Q: What does HISS give for an O vacancy with added 2 H near the interface of monoclinic HfO2(001) on amorphous SiO2 (6.2 Å into the amorphous SiO2 from interface 1) (remark: one site in one model; a metastable level in HSE06; its depth differs with its charge; the same calculation in HSE06 missed its lab check)?
A: The trap level Et(+2/+1) above EV of monoclinic HfO2 is 4.59 eV and the trap level Et(+1/0) above EV of monoclinic HfO2 is 0.99 eV.